Computed values

[HSE06 on r2SCAN geometries] low-density amorphous structure of InGaZnO4 at 5.24 grams per cubic centimetre, O atom (bonded to 1 In and 3 Zn at 1.88 to 2.17 Å), sample 1, generated by quenching, no defect introduced (remark: such values missed their lab check; a learned potential made the glass): nuclear quadrupole coupling constant C_Q of ¹⁷O = 1.46 MHz